Relaxed structures from a DFT study of the reaction SiCl4* → SiCl3* + Cl* on Si-terminated tetragonal MoSi2(112) precovered with 6.5 Br per nm²

They can include metastable forms and reference structures, such as a clean host or a free molecule. Learned potentials proposed many of the starting structures, and made any amorphous part.

A slab (Br8Mo24Si60), relaxed in rev-vdW-DF2 with the first 48 atoms held:
92
Lattice="12.8556 0 0 -3.222 9.6417 0 0 0 27.5" pbc="T T F"
Si 3.178 3.18 6
Si 9.606 3.18 6
Si -0.039 6.394 6
Si 6.389 6.394 6
Si 3.172 9.608 6
Si 9.6 9.608 6
Si 5.609 2.397 6.673
Si 12.036 2.397 6.673
Si 2.392 5.611 6.673
Si 8.82 5.611 6.673
Si -0.825 8.825 6.673
Si 5.603 8.825 6.673
Mo 1.581 1.583 7.321
Mo 8.009 1.583 7.321
Mo 4.793 4.797 7.321
Mo 11.22 4.797 7.321
Mo 1.576 8.011 7.321
Mo 8.004 8.011 7.321
Si 3.982 0.769 7.968
Si 10.41 0.769 7.968
Si 0.765 3.983 7.968
Si 7.193 3.983 7.968
Si 3.977 7.197 7.968
Si 10.404 7.197 7.968
Si 3.196 3.199 8.641
Si 9.624 3.199 8.641
Si -0.02 6.413 8.641
Si 6.407 6.413 8.641
Si 3.191 9.627 8.641
Si 9.619 9.627 8.641
Mo 5.597 2.385 9.289
Mo 12.024 2.385 9.289
Mo 2.38 5.599 9.289
Mo 8.808 5.599 9.289
Mo -0.836 8.813 9.289
Mo 5.591 8.813 9.289
Si 1.57 1.571 9.937
Si 7.997 1.571 9.937
Si 4.781 4.785 9.937
Si 11.209 4.785 9.937
Si 1.564 7.999 9.937
Si 7.992 7.999 9.937
Si 4 0.787 10.609
Si 10.428 0.787 10.609
Si 0.784 4.001 10.609
Si 7.212 4.001 10.609
Si 3.995 7.215 10.609
Si 10.423 7.215 10.609
Mo 9.6 3.195 11.243
Mo 3.197 3.187 11.254
Mo -0.028 6.4 11.258
Mo 6.409 6.392 11.28
Mo 3.178 9.63 11.257
Mo 9.61 9.61 11.277
Si -0.841 8.835 11.849
Si 5.612 2.406 11.856
Si 2.408 5.602 11.859
Si 8.755 5.66 11.876
Si 5.629 8.818 11.875
Si 12.005 2.365 12.056
Si -1.472 4.725 12.549
Si 8.023 1.611 12.588
Si 1.604 1.628 12.671
Si 4.805 4.783 12.719
Si 1.609 7.998 12.682
Si 8.044 8.009 12.816
Mo 4.017 0.801 13.145
Mo 3.984 7.225 13.097
Mo 10.371 0.789 13.213
Mo 0.883 4.046 13.183
Mo -2.369 7.228 13.19
Mo 7.219 3.938 13.251
Si 3.256 3.158 13.82
Si 0.059 6.338 13.823
Si 6.29 6.644 13.844
Si -3.042 9.561 13.795
Si 3.184 9.572 13.819
Si 9.564 4.91 13.992
Si -0.415 8.634 14.297
Si 5.706 2.243 14.474
Si 9.245 2.662 14.492
Si 2.673 5.545 14.461
Si 5.507 8.95 14.54
Si 11.737 1.237 15.209
Br 0.027 3.251 15.618
Br 6.703 5.211 15.635
Br 10.035 6.441 15.821
Br 5.375 2.118 16.72
Br 2.619 5.542 16.73
Br 9.055 2.684 16.777
Br 5.284 8.613 16.774
Br 11.953 0.315 17.241
